In6TeSe2S12 (I4/m) by HSE06 hybrid DFT → mass per unit volume 4.157 g/cm3, mean nearest-neighbour distance 2.502 Å, unit-cell parameter a 7.291 Å, c-axis lattice parameter 20.43 Å, avg. distance from Te to its 4 NNs 2.670 Å, avg. distance from Se to its 4 NNs 2.525 Å